Computed values

1. Bi2AuSr4 [R-3m, No. 166]: r2SCAN+rVV10 K0 33 GPa
2. PtNi3Si2 [P4mm, No. 99]: DFT (r2SCAN) K0 217 GPa
3. Hf2Nb2Au [I4/mmm]: DFT (r2SCAN) K0 153 GPa
4. GaNiNb [F-43m, No. 216]: DFT (r2SCAN) K0 171 GPa
5. Sc5NiAg4 [P4/mmm]: DFT (r2SCAN) K0 93 GPa
6. AlIr7 [Fm-3m, No. 225]: DFT (r2SCAN) K0 344 GPa
7. KMn2O9HP2 [P2_1/m, No. 11]: r2SCAN+U K0 82 GPa
8. cubic dilithium sulfide: DFT (r2SCAN) K0 42 GPa [experiment: bulk modulus 52 GPa]
9. NiMgO2 [R-3m, No. 166]: r2SCAN+U K0 189 GPa
10. CuRhNiHf [Pmmm, No. 47]: DFT (r2SCAN) K0 195 GPa
11. CoTa3N [P-1, No. 2]: DFT (r2SCAN) K0 257 GPa
12. AuPt2RhBa8 [P2/m, No. 10]: DFT (r2SCAN) K0 23 GPa
13. Bi2Te2O7 [C2/m, No. 12]: DFT (r2SCAN) K0 34 GPa
14. GaMoHf [Imma, No. 74]: DFT (r2SCAN) K0 170 GPa
15. C12H9Br2NO2S [P-1, No. 2]: r2SCAN+rVV10 K0 11 GPa
16. Sn6Ru4Y [I-42m, No. 121]: DFT (r2SCAN) K0 131 GPa
17. GaNb5As2 [I4/mcm, No. 140]: DFT (r2SCAN) K0 191 GPa
18. CaIrGe2 [Cmcm]: DFT (r2SCAN) K0 96 GPa
19. Au2YBaGe2 [P-3m1, No. 164]: DFT (r2SCAN) K0 70 GPa
20. GdRhSi [Pnma]: DFT (r2SCAN) K0 121 GPa
21. BiSbSe3 [Pnma, No. 62]: r2SCAN+rVV10 K0 30 GPa
22. cesium cadmium orthophosphate [P2_1, No. 4]: DFT (r2SCAN) K0 31 GPa
23. AlPt5Zr [P4/mmm, No. 123]: DFT (r2SCAN) K0 212 GPa
24. ErNaSe2 [R-3m, No. 166]: DFT (r2SCAN) K0 44 GPa